Computed values

[PBEsol on HSE06 geometries] 4H-SiC (P6_3mc, no. 186), O–Sc complex (O_C–Sc_Si), 4H polytype, charge 0, spin 1/2, on the hexagonal site of C and the quasi-cubic site of Si, about C1 symmetry, nucleus: Si with 4 C at 1.87 to 1.89 Å, 2.93 Å from the atom with the most spin (remark: the isotropic part lacks core polarization): ²⁹Si Fermi contact term = -30.2 MHz, ²⁹Si anisotropic hyperfine parameter b (with A∥ = a + 2b) = -2.53 MHz
[DD-PBE0 on HSE06 geometries] diamond cubic Si (Fd-3m, no. 227), B–Ni complex (B_Si–Ni_i), charge 0, spin 1/2, about Cs symmetry, nucleus: Si with 1 B at 2.17 Å, 3 Si at 2.38 to 2.42 Å and 1 Ni at 2.54 Å, 2.54 Å from the atom with the most spin (remark: another electronic state than HSE06's; the isotropic part lacks core polarization): ²⁹Si Fermi contact term = -5.81 MHz, ²⁹Si anisotropic hyperfine parameter b (with A∥ = a + 2b) = -2.99 MHz